First-principles data

At the HSE06 at r2SCAN's lattice level, the oxygen interstitial (O_i) in zincblende SiGe (an ordered alloy, charge 0, Cs symmetry, local vibrational mode: the highest of 2, mainly a stretch of Si-O) shows a vibrational wavenumber in the harmonic approximation using a cell with 64 sites and a single k point of 1045 cm⁻¹.

At the r2SCAN+rVV10 level, the band of the symmetric stretch of H bonded to two Si (one mode per cell) at the reacting site after the step Si2H5* → SiH* + SiH4(g) (at two bonded surface atoms (Si-Si2H5 and Si-H)) on Si(110) with adsorbed H covering the rest of the surface (cell area 1.3 nm²) (remark: the product may have lower forms) shows a harmonic vibrational frequency of 926 cm⁻¹ and a harmonic freq. (deuterated, H → D) of 657 cm⁻¹.

According to PBEsol at r2SCAN's lattice, a carbon substitutional on oxygen neighboring the copper interstitial (C_O–Cu_i) in sapphire (Al2O3) (charge -1, C1 symmetry, local vibrational mode: the 2nd highest of 2) (remark: its lab check passed, but had no case like this) has a harmonic frequency of 923 cm⁻¹.

At the ωB97X-D3(BJ) level, gaseous OsBr2⁺ (sextet, cation of: osmium dibromide) shows a harmonic frequency ω_1 (of 3 modes, lowest first) of 48 cm⁻¹, a harmonic frequency ω_2 (of 3 modes, lowest first) of 288 cm⁻¹ and a harmonic frequency ω_3 (of 3 modes, lowest first) of 341 cm⁻¹.

At the rev-vdW-DF2 level, the band of the symmetric C-H stretch of CH3 bonded to Si (9 modes per cell) on trimethylsilylated amorphous SiO2 (2.1 OSiMe3 nm⁻², 2.1 OH nm⁻²) (cell area 1.5 nm²) (remark: such values missed their lab check in r2SCAN+rVV10; one small patch, and a learned potential made the glass) shows a harmonic freq. (intensity-weighted avg.) of 2934 cm⁻¹.

According to r2SCAN+rVV10, the band of the antisymmetric Ga-N stretch of NH bonded to three Ga (mixed with the skeletal bend at NH bonded to three Ga; skeletal bend at Ga bonded to F and three N; 11 modes per cell) on GaN(10-10), with one F on each top Ga and one H on each top N (cell area 1.0 nm²) (remark: less sure, as it couples to atoms that were held) has a harmonic freq. (intensity-weighted avg.) of 598 cm⁻¹ and a harmonic freq. (deuterated, H → D) of 552 cm⁻¹.

At the HSE06 at r2SCAN's lattice level, B on Si's site next to P on Si's site in β-Si3N4 (P63/m) (charge 0, C1 symmetry, local vibrational mode: the 2nd highest of 6, mostly of atoms other than the defect's P and B, in a phonon gap) (remark: its lab check passed, but had no case like this) shows a harmonic frequency of 824 cm⁻¹.

According to ωB97X-D3(BJ), gaseous SO2F⁺ (singlet, cation of: fluorodioxosulfur) has a harmonic frequency ω_1 (of 6 modes, lowest first) of 449 cm⁻¹, a harmonic frequency ω_2 (of 6 modes, lowest first) of 473 cm⁻¹, a harmonic frequency ω_3 (of 6 modes, lowest first) of 482 cm⁻¹, a harmonic frequency ω_4 (of 6 modes, lowest first) of 972 cm⁻¹, a harmonic frequency ω_5 (of 6 modes, lowest first) of 1315 cm⁻¹ and a harmonic frequency ω_6 (of 6 modes, lowest first) of 1621 cm⁻¹.

According to HSE06 at r2SCAN's lattice, a zinc-on-gallium antisite neighboring the hydrogen interstitial (Zn_Ga–H_i) in monoclinic InGaZnO4 (P2/m) (Ga and Zn ordered in rows, charge 0, Cs symmetry, local vibrational mode: the 2nd highest of 3, a bend or wag of H across its bond to O) has a harmonic frequency of 892 cm⁻¹.

According to PBEsol at r2SCAN's lattice, C on Si's site next to interstitial C in 4H-SiC (P63mc) (4H polytype, charge +2, Cs symmetry, local vibrational mode: the 2nd highest of 5) has a harmonic frequency of 1192 cm⁻¹.

At the r2SCAN level, a carbon substitutional on oxygen (C_O) in ZnO (charge 0, Cs symmetry, local vibrational mode: the only one) (remark: its lab check passed, but had no case like this; may lie within the host's longitudinal optical band) shows a harmonic frequency of 598 cm⁻¹ and a vibrational wavenumber in the harmonic approximation using a cell with 72 sites and a single k point of 594 cm⁻¹.

At the rev-vdW-DF2 level, the band of the skeletal bend at La bonded to five F and three O (mixed with the antisymmetric La-O stretch of O bonded to three La; the higher in wavenumber of 2 such; one mode per cell) on fluorinated hexagonal La2O3(0001), with 15.0 F per nm² (1.2 nm² cell) (remark: such values missed their lab check in r2SCAN+rVV10; one of several forms of this termination) shows a harmonic vibrational frequency of 475 cm⁻¹.

According to PBEsol at r2SCAN's lattice, a silicon substitutional on hafnium neighboring a tin substitutional on hafnium (Si_Hf–Sn_Hf) in baddeleyite-type HfO2 (charge +1, C1 symmetry, local vibrational mode: the 2nd highest of 3) (remark: its lab check passed, but had no case like this) has a harmonic frequency of 850 cm⁻¹.

According to r2SCAN, a carbon substitutional on oxygen neighboring the hydrogen interstitial (C_O–H_i) in monoclinic HfZrO4 (Pc) (polar orthorhombic phase, Hf and Zr in alternate (001) planes, charge -1, at a 4-fold site of O, C1 symmetry, local vibrational mode: the 2nd highest of 3, a bend or wag of H across its bond to C) has a harmonic frequency of 1017 cm⁻¹.

At the r2SCAN+rVV10 level, the band of the rock of CH3 bonded to Si (the highest in wavenumber of 3 such; 3 modes per cell) at the reacting site after the step O-H* + SiMe3(NMe2) → O-SiMe3* + HNMe2 on hydroxylated bixbyite In2O3(111) surface with 3.4 bridging OH/nm² (cell area 1.8 nm²) (remark: such values missed their lab check in r2SCAN+rVV10; noisy force constants; the product may have lower forms) shows a harmonic freq. (intensity-weighted avg.) of 848 cm⁻¹ and a harmonic freq. (deuterated, H → D) of 728 cm⁻¹.

According to r2SCAN+rVV10, the band of the bend of GeH bonded to three Ge (10 modes per cell) at the reacting site before the step Ge-H* + Hf(NEtMe)4 → Ge-Hf(NEtMe)3* + HNEtMe on Ge(100)-(2×1), with one H on each dimer atom (1.3 nm² cell) has a harmonic freq. (intensity-weighted avg.) of 555 cm⁻¹ and a harmonic freq. (deuterated, H → D) of 396 cm⁻¹.

According to r2SCAN+rVV10, the band of the up-and-down vibration of H bonded to three Co (mixed with the in-plane vibration of H bonded to three Co; 16 modes per cell) on Co(0001), with a full layer of H in fcc hollows (cell area 0.8 nm²) (remark: such values missed their lab check in r2SCAN+rVV10) has a harmonic freq. (intensity-weighted avg.) of 1185 cm⁻¹ and a harmonic freq. (deuterated, H → D) of 838 cm⁻¹.

At the RPBE at r2SCAN's lattice level, a germanium substitutional on aluminum neighboring a silicon substitutional on aluminum (Ge_Al–Si_Al) in AlN (charge 0, Cs symmetry, local vibrational mode: the only one, mainly a stretch of N-Si) shows a harmonic frequency of 957 cm⁻¹.